DFT results

formula	space group	method	result
TiRuSi2	No. 31	r2SCAN-L	density of states within about 0.2 eV of the Fermi energy 0.612 states/eV per atom
SrLaAsS	No. 160	r2SCAN	calculated energy gap 1.1 eV